1. CoSi2 (Fm-3m), cleavage through a sheet of Fe on Co sites in the (111) plane, fluorite-type structure, 2.05 Fe per nm² or 1 per 4 primitive cells of the plane, neutral cell, cut between atomic planes 1.53 Å apart, with Si outermost on both sides: r2SCAN meta-GGA (remark: not checked against measurements) change in relaxed work of separation per Fe atom (bulk-to-surface segregation energy, negative if embrittling) -0.13 eV, relaxed (W<sub>sep</sub> − W<sub>sep</sub>,pure)/W<sub>sep</sub>,pure -1.3 %, relaxed cleavage energy (sum over both faces) 3.31 J/m²